Calculated properties

## (101) surface of α-cristobalite SiO2 with 4.9 Q³ silanols/nm², band of the O-H stretch of hydrogen-bonded OH bonded to La and Si (the higher in wavenumber of 2 such; one mode per cell) at the reacting site before the step La-O-H* + Hf(NMe2)4 → La-O-Hf(NMe2)3* + HNMe2 (earlier: LaCp3 binds at O-H and loses Cp as CpH, then H2O replaces the grafted group's Cp with OH, releasing CpH (twice)), 1.6 nm² cell
rev-vdW-DF2 results
remark: not checked against measurements; other bonds also changed, which the equation doesn't show
infrared intensity per cell for polarization perpendicular to the surface: 400 km/mol